HSEsol gives BaZnSn2Se6 (space group P1) a net magnetization of 0.0 μ_B/atom.

r2SCAN+U gives Cr2TiNbO8 (space group Imm2) (remark: the magnetic order is undecided) a site magnetic moment (max.) of 2.27 Bohr magnetons, a μ_0M_s of 0.47 T and a FM stabilisation energy against the most favourable competing order of 3 meV per magnetic atom.